Within r²SCAN, Si-site Co at the coincidence heterointerface of CoSi2(111) (Si termination) with Ti(0001) (most stable site, one antisite atom per 0.86 nm², matched at 7:12 surface cells, rotated by 10.9°, Ti strained by -2.2% and -2.2%) (remark: an idealized interface, with no sites tried inside the Ti; the partner has distorted; the host has moments that may be an artifact; the interface was relaxed in a higher electronic state) is found to have a shortest Co-Co distance from the antisite atom of 2.35 Å, a shortest Co-Ti distance from the antisite atom of 2.44 Å, a shortest Co-Si distance from the antisite atom of 2.71 Å, a Hirshfeld magnetic moment of the Co antisite atom of 1.61 μB and a Voronoi volume of the Co antisite atom of 12.5 Å³.